First-principles data

* intermetallic LiNbOsSn [#216]: N12 enthalpy of formation -0.39 eV atom⁻¹
* GaAlAsSb [#26]: DFT-PBEsol enthalpy of formation -0.21 eV atom⁻¹
* W3Ti [Ama2]: DFT-PBEsol enthalpy of formation 0.04 eV atom⁻¹
* Cd2HgIn3Sb3S3 [#8]: hybrid DFT (HSE06) enthalpy of formation -0.37 eV atom⁻¹
* WMoCoAl [F-43m]: hybrid DFT (HSE06) enthalpy of formation 0.05 eV atom⁻¹
* TaIrGe [F-43m]: hybrid DFT (HSE06) enthalpy of formation -0.81 eV atom⁻¹
* gallium gold antimonide (GaAu2Sb) [#166]: DFT (LDA) (remark: doubtful: it includes the strain energy of another functional's geometry) enthalpy of formation -0.10 eV atom⁻¹
* Pb2Se3S [#42]: DFT-PBEsol enthalpy of formation -0.32 eV atom⁻¹
* HgSc2Se2Te2 [#5]: r2SCAN+rVV10 enthalpy of formation -1.03 eV atom⁻¹
* Ga2BP3 [#36]: PET-MAD-S 1.6 (machine-learned potential) enthalpy of formation -0.41 eV atom⁻¹
* InAl3P2Bi2 [#35]: PET-MAD-S 1.6 (machine-learned potential) enthalpy of formation -0.21 eV atom⁻¹
* SrMg2La [P4/mmm]: DFT-PBEsol enthalpy of formation -0.06 eV atom⁻¹
* intermetallic Rh2CuGa [#225]: hybrid DFT (HSE06) (remark: doubtful: it includes the strain energy of another functional's geometry) enthalpy of formation -0.52 eV atom⁻¹
* TaMoGe2Si2 [#12]: DFT-PBEsol enthalpy of formation -0.37 eV atom⁻¹
* Sc4Au4Cu3Ag [I4mm]: DFT-PBEsol enthalpy of formation -0.58 eV atom⁻¹
* titanium zirconium boride (TiZrB2) [#38]: DFT-PBEsol enthalpy of formation -0.77 eV atom⁻¹